With PET-OMat-S (machine-learned potential), we obtain for ordered Ga0.25Al0.75Sb (space group R3m, no. 160) (ε_biax = +0.75% in the (0001) plane) an energy relative to the unstrained cell of 1.135 meV/atom and a mean in-plane stress, positive in tension of 0.793 GPa.